Simulation summary

(110)-oriented copper with 8.4 × 10¹⁴ bromine atoms/cm² added to its bare surface, recoil ejection of Br from the surface, kick along the outward normal to the Br atom, which has 5 Br-Cu bonds to the surface and lies 0.16 Å below the highest atom, 0.72 nm² cell at 0 K | r2SCAN molecular dynamics (remark: this method missed its lab check on differences between elements' cohesive energies; the fragment may still share charge with the slab where its flight was stopped; may be off, as the trajectory didn't conserve energy well) | energy threshold for recoil-induced ejection (E_thr): 3.14 eV | threshold recoil energy normalized to the frozen-atom removal energy: 1.12
TiN [Fm-3m], (113) surface, unreconstructed, vicinal to Ti-ended (111), lowest-energy edge termination in PBEsol at midway chemical potentials, whose least coordinated atom is N with 3 neighbours, with 1.3 more N atoms per period than the crystal and its terraces would have | r2SCAN+rVV10 on rescaled PBEsol geometries (remark: not checked against measurements) | E_surf (chemical potentials midway between the pure elements' limits): 2.65 J m-2
amorphous In-Ga-Zn-O (In:Ga:Zn = 2:1:3), O atom (of a hydroxyl; neighbours Zn at 1.94 Å (which has 5 O), Zn at 1.97 Å (5 O); H at 0.966 Å; 0.97 Å from the defect) at interstitial H (charge -1; as a hydroxyl; nearest metals Zn at 2.3 Å, Zn at 2.4 Å, Ga at 2.7 Å, Zn at 2.9 Å and Ga at 3.0 Å) | DFT (r2SCAN) (remark: such values missed their lab check; a learned potential made the glass; it may ionize in a larger cell; metals trap two of the electrons, and in HSE06 such forms are almost never as stable as charge +1) | oxygen-17 quadrupolar coupling C_Q: -7.54 MHz | asymmetry ηQ of the quadrupole coupling tensor: 0.61
the reaction HfCpCl3* → HfCpCl2* + Cl* on Si-terminated HfSi(210) (axes b < c < a) | r2SCAN+rVV10//rev-vdW-DF2 (remark: the same calculation in rev-vdW-DF2 missed its lab check) | transition-state energy relative to the adsorbed reactant: 0.45 eV | apparent activation energy relative to the gas-phase reactant: -2.03 eV
antimonselite (antimony selenide), interstitial Cu atom | r2SCAN+rVV10 | d_min(Cu–Se), q = +3: 2.32 angstrom | d_min(Cu–Se), q = +1: 2.36 angstrom | d_min(Cu–Se), q = -1: 2.30 angstrom
reaction of 1,3-cyclohexadiene (chd*) to cyclo[CH2CHCHCHCHCH]* + H* on CH2CHCH2-covered Ru(0001) with 2.9 CH2CHCH2 per nm², 1.02 nm² cell, chd: 1,3-cyclohexadiene | rev-vdW-DF2 (remark: this method missed its lab check on clean surfaces' barriers; any barrier to entering the layer is left out) | apparent activation energy relative to the gas-phase reactant: -1.55 eV
4H-silicon carbide [P63mc], vacancy-Sc pair (V_C–Sc_Si), 4H polytype, charge -1, on the C site with 4 Si at 1.88 to 1.90 Å and the Si site with 4 C at 1.88 to 1.89 Å | DFT (r2SCAN) (remark: the ground state's spin is unsure; the vacancy's electrons may be shared out unevenly) | net atomic charge from Bader analysis for one Si atom 2.2 Å from the center of the defect: 1.62 e | mean QTAIM charge q(Si) of 2 atoms 2.3 Å from the centre of the defect: 1.94 e | mean QTAIM charge q(C) of 3 atoms 2.6 Å from the centre of the defect: -2.63 e | net atomic charge from Bader analysis for one C atom 2.9 Å from the center of the defect: -2.73 e | net atomic charge from Bader analysis for one C atom 3.0 Å from the center of the defect: -2.64 e | net atomic charge from Bader analysis for one C atom 3.1 Å from the center of the defect: -2.65 e
S replacing O near the interface of amorphous HfO2 on a single MoS2 layer, 1.2 Å into the amorphous HfO2 from interface 1, at a site bonded to 3 Hf | HSE06+D3(BJ) (remark: one site in one model) | net spin polarization N↑ − N↓ in charge state +5: 1 Bohr magnetons | shortest bond length of the S atom, to O, charge state +5: 1.511 angstrom | IAO-based partial atomic charge on S at total charge +5: 1.24 e | maximum Hirshfeld spin moment on a single atom (S), charge state +5: 0.45 Bohr magnetons
monoclinic ZrO2 [P21/c], As on O's site, on the O site with 4 Zr neighbours at a mean 2.21 Å, net spin 0 μB at charge +3 and 1 μB at charge +2, in a metastable form at charge +2 | hybrid DFT (HSE06) (remark: it has rearranged away from the named sites; one charge is never the lowest (negative U)) | total mass-weighted distortion ΔQ (+3/+2): 1.80 amu^½ Å | ΔR_max between charge states +3 and +2: 0.13 angstrom
rupture of the silicon–carbon bond of the low-k organosilicate model compound SiF3-CH3 by the F⁻ anion in an aqueous medium, 6 further explicit waters, etchant at 1 mol/L, associative path | LC-ωPBE-D3(BJ)/SMD//B3LYP-D4 (remark: this method missed its lab check) | Δ‡G at 25 °C (greatest increase from the reactants or any preceding local minimum): 122.0 kJ/mol | log₁₀(k_TST/s⁻¹) per bond (25 °C, [etchant] = 1 M): -8.6
ruthenium at the (110) twist boundary (Σ3) of bcc molybdenum, substituting for Mo, 1.19 solute atoms per nm² | LAK + Landauer transport (remark: the same calculation in r2SCAN missed its lab check on pure metals' clean boundaries; may not be converged) | segregation-induced change in GB specific resistance: -0.011 fΩ m² | RA: 0.780 fΩ m² | mean electron reflection probability: 46.4 % | Landauer conductance per unit area: 0.5952 ×10¹⁵ S/m²
the reaction acac* → CH3C(O)CHC(CH2)O* + H* on Ir(100), acac: acetylacetonate | harmonic transition-state theory on RPBE//rev-vdW-DF2 | base-10 logarithm of the forward reaction rate constant in s⁻¹ at 200 °C: 4.0 | base-10 logarithm of the forward reaction rate constant in s⁻¹ at 300 °C: 5.4 | base-10 logarithm of the forward reaction rate constant in s⁻¹ at 400 °C: 6.4 | base-10 logarithm of the per-site reverse rate constant in s⁻¹ at 300 °C and unit coverages: 4.1
hexagonal germanium dioxide, F-Al pair (F_O–Al_Ge), in its lowest form at each charge | hybrid DFT (HSE06) (remark: not checked against measurements) | relaxation volume ΔV_rel of the +1 charge state, Fermi energy at the valence band edge: 1.7 Å^3 | defect relaxation volume in charge state +1 at EF = E_CBM: 10.7 Å^3
gaseous ReO3Me, name: methyltrioxorhenium | binary-encounter-Bethe (BEB) theory on G0W0 levels//ωB97X-D3(BJ) (remark: not checked against measurements) | total ionization cross section at an incident electron energy of 15 eV: 0.746 Å² | total ionization cross section at an incident electron energy of 20 eV: 3.21 Å² | total ionization cross section at an incident electron energy of 30 eV: 6.95 Å² | total ionization cross section at an incident electron energy of 50 eV: 10.5 Å² | total ionization cross section at an incident electron energy of 70 eV: 11.6 Å² | total ionization cross section at an incident electron energy of 100 eV: 11.8 Å²
β-silicon nitride, Re substituting for Si, charge +2, spin 1/2, about Cs symmetry | r2SCAN on HSE06 geometries | combined contribution of all nitrogen atoms to the net spin magnetisation: 0.28 electrons | combined contribution of all rhenium atoms to the net spin magnetisation: 0.64 electrons | combined contribution of all silicon atoms to the net spin magnetisation: 0.07 electrons
added carbon atom in amorphous W2N, in one cell, at the most stable site, with nearby atoms W 2.11, W 2.14, W 2.15, W 2.21, W 2.21, W 2.21 Å away, without zero-point energy | RPBE on rescaled r2SCAN geometries (remark: not checked against measurements; the glass itself settled at a site, which makes this unsure; a most stable site has a host atom moved to another place, and a lower one may have been missed; a learned potential made the glass) | Es at the most stable site per atom (diamond reference): -0.84 eV
Si(111) with every top Si atom bearing a single F, etch step (*Si)SiF3 + Cl(g) → *Si• + SiClF3(g) (Cl• breaking the last Si-Si back bond; once the site has reacted with 2 F2), 1.15 nm² cell | transition-state theory on HSE06-D3(BJ)//r2SCAN+rVV10 with a ωB97M-V cluster correction (remark: r2SCAN+rVV10 missed its lab check on barriers; an adsorbed atom starts beneath the surface; its electronic state is in doubt; semilocal DFT tends to lower or remove radicals' barriers; without the halogen atom's spin-orbit coupling) | log10 of the pseudo-first-order rate constant in s⁻¹ per free site, from the gas at 1 Torr and 25 °C: -0.8 | log10 of the pseudo-first-order rate constant in s⁻¹ per free site, from the gas at 1 Torr and 250 °C: 1.4 | log10 of the pseudo-first-order rate constant in s⁻¹ per free site, from the gas at 1 Torr and 600 °C: 2.7
monoclinic hafnium oxide [P21/c], S-Al pair (S_O–Al_Hf), charge +3, on the O site with 3 Hf at 2.04 to 2.14 Å, atom: S with 2 O at 1.57 to 1.61 Å, 1 Al at 2.30 Å and 2 Hf at 2.68 to 3.32 Å, part of the defect | HSE06 ΔSCF on r2SCAN geometries (remark: such values missed their lab check, which had only other elements) | S 2p binding energy minus that of sulfur substituting for oxygen in charge state 0: 6.15 eV
reaction Ni(dmap)2* → Ni(dmap)* + dmap* on Al-terminated NiAl(100), dmap: 1-dimethylamino-2-propoxide | optB88-vdW//rev-vdW-DF2 (remark: this method puts whole depositions too far uphill; a bond is so stretched that an adsorbate may be little more than its pieces) | ΔE of reaction with adsorbates at infinite separation: -0.75 eV
perovskite SrZrO3 supercell of 8 formula units with 1 Zr replaced by Al and another 1 by Nb, lowest arrangement found, stress-free, space group P-1, pseudocubic axes a ≤ b ≤ c | DFT (LDA) (remark: the same calculation in r2SCAN+rVV10 missed its lab check) | soft-mode frequency along the a axis: 59 1/cm | soft-mode wavenumber along b: 59 1/cm | ω_soft (E ∥ c): 59 1/cm | fraction of the a-axis ionic permittivity due to the soft mode: 0.25 | soft-mode share of the b-axis lattice permittivity: 0.46 | relative weight of the soft mode in the phonon part of the permittivity (E ∥ c): 0.27
perovskite-type BaZrO3 in which germanium replaces 1 of the zirconium atoms in 8 formula units, stress-free, space group C2/m, pseudocubic axes a ≤ b ≤ c, single domain at 0 K and fixed strain | DFT (LDA) (remark: the same calculation in r2SCAN+rVV10 missed its lab check; its symmetry isn't settled) | static relative permittivity εr (lowest principal value): 43.0 | median eigenvalue of the static permittivity tensor εs: 46.9 | maximum principal static relative permittivity: 47.6
orthorhombic palladium monosilicide [Pnma], unsupported nanowire of diameter 1.36 nm with its axis along [010], made, 34 atoms per repeat, as Pd17Si17 | RPBE on rescaled r2SCAN geometries (remark: this method missed its lab check on elements' work functions) | work function: 4.64 eV
silanol-terminated SiO2 (α-cristobalite, (101) face) with 4.9 single ≡Si–OH sites per nm², O atom (in C4H10AlO3; bonded to 2 O) of the adsorbed product of the step O-AlEt2* + O3 → O-AlEt(CH2CH2-OOOH)* (earlier: AlEt3 monomer binds at O-H and loses Et as C2H6), coverage 0.61 per nm² | r2SCAN ΔSCF on r2SCAN+rVV10 geometries (remark: not checked against measurements; the product may have lower forms; less sure, as electrons probably drifted into a level that the hole pulls down) | ΔBE(O 1s) relative to the O atom bonded to 2 O atoms in O3(g): -7.32 eV | final-state effect on the O 1s binding-energy shift with respect to O bonded to 2 O in gaseous O3: -2.31 eV
pristine W(110), band of the Ru-C stretch of C bonded to O, Ru and two W (the lower in wavenumber of 2 such; one mode per cell) at the reacting site after the step Ru(dmbd)(CO)3 → Ru(dmbd)(CO)2* + CO* (dmbd = 2,3-dimethylbutadiene), 1.1 nm² cell | rev-vdW-DF2 (remark: such values missed their lab check in r2SCAN+rVV10; the product may have lower forms) | harmonic frequency: 446 1/cm
an O vacancy with added N near the interface of amorphous HfO2 on amorphous SiO2, 5.5 Å into the amorphous HfO2 from interface 1 | hybrid DFT (HSE06) (remark: one site in one model; a metastable level; the defect moves or rebonds away from this site; includes a wider rearrangement of the stack; an unsure charge correction; this method missed its lab check) | ε(+4/+3) − E_VBM, a-HfO2: 2.55 eV | ε(+3/+2) − E_VBM, a-HfO2: 2.08 eV
amorphous In-Ga-O with In:Ga = 1:5, O atom (bonded to 1 In and 3 Ga; 2.75 Å from the defect) at interstitial H (charge -1; as H on metal; nearest metals Ga at 1.5 Å, Ga at 2.7 Å, Ga at 2.8 Å, Ga at 2.9 Å and Ga at 3.1 Å) | DFT (r2SCAN) (remark: such values missed their lab check; a learned potential made the glass; usually not the lowest form at this charge) | oxygen-17 quadrupolar coupling C_Q: 2.91 MHz | asymmetry ηQ of the quadrupole coupling tensor: 0.23
gaseous W(CO)(NO), name: carbonyl(nitrosyl)tungsten | binary-encounter-Bethe (BEB) theory on G0W0 levels//ωB97X-D3(BJ) (remark: not checked against measurements) | total ionization cross section at an incident electron energy of 8 eV: 0.126 Å² | total ionization cross section at an incident electron energy of 10 eV: 1.19 Å² | total ionization cross section at an incident electron energy of 12 eV: 2.36 Å² | total ionization cross section at an incident electron energy of 15 eV: 3.83 Å² | total ionization cross section at an incident electron energy of 20 eV: 6.55 Å² | total ionization cross section at an incident electron energy of 30 eV: 10.2 Å²
gaseous Sb(SMe)3, name: tris(methanethiolato)antimony | G0W0@ωB97X-D3(BJ)//ωB97X-D3(BJ) | ionisation energy of occupied level 1, counted from the highest, degenerate levels grouped: 8.6 eV
bare Ta(110), ordered monolayer of the alkyne C14H26 (R-C≡CH → RCC* + ½ H2, R = dodecyl), 5.21 molecules per nm², 2 per cell | BEEF-vdW on rev-vdW-DF2 geometries (remark: not checked against measurements) | ΔE_rxn per molecule (vs uncoated surface + gas, negative if favourable): -4.19 eV | WF of the uncoated surface: 5.01 eV
H interstitial in an amorphous Sn-Zn mixed oxide (Sn:Zn = 1:1 by moles of metal) | DD-PBE0 (remark: a learned potential made the glass; not checked against measurements; some of its traps are shallow in r2SCAN, and may ionise in a larger cell) | standard deviation among sites of the thermodynamic charge transition level (+1/-1): 0.27 eV | transition energy E(+1/-1), standard deviation over sites, after any downhill jump in each charge state: 0.26 eV
ZnTe:In (F-43m, [In] = 1.1×10²¹ cm⁻³, 6.25% of the Zn sublattice), periodic array of neutral dopants, at the undoped r2SCAN+rVV10 lattice, no spin-orbit coupling | HSE06 on r2SCAN geometries (remark: not checked against measurements; unreliable, as the coarse k-mesh may polarize the carriers falsely; its carriers are neither clearly free nor bound) | valence band edge spin splitting (minority minus majority): 0.031 eV
hydroxylated anatase TiO2(001), with 4.7 terminal OH per nm², band of the bend of OH bonded to Ti (mixed with the Ti-O stretch of OH bonded to Ti; the 4th highest in wavenumber of 4 such; one mode per cell), 1.3 nm² cell | DFT (PBEsol) (remark: not checked against measurements; the real surface's full reconstruction is left out; less sure, as it couples to atoms that were held) | IR intensity per cell with the field normal to the surface: 14 km/mol